gaseous GeHCl2, name: dichlorogermyl radical; ωB97X-D3(BJ); distance between the germanium and hydrogen atoms 1.548 Å; distance between the central Ge atom and a coordinating Cl atom 2.144 Å; Cl-Ge-Cl bond angle 108 degrees; θ(Cl–Ge–H) 108 degrees
gaseous GeH3(SiMe3), name: (trimethylsilyl)germane; ωB97X-D3(BJ); distance between the central Ge atom and a coordinating H atom 1.542 Å; distance between the germanium and silicon atoms 2.369 Å; H-Ge-H bond angle 107 degrees; θ(H–Ge–Si) 112 degrees